DFT (r2SCAN) predicts that HfZr2C2 [C2/m] has a r2SCAN logarithmically averaged phonon energy ħω_log of 31.4 meV and an electron–phonon coupling constant times mean square phonon energy in r2SCAN of 535 meV². r2SCAN, from the optical spectrum gives MnPt5 [Cmmm, No. 65] an intraband plasma frequency of 5.43 eV.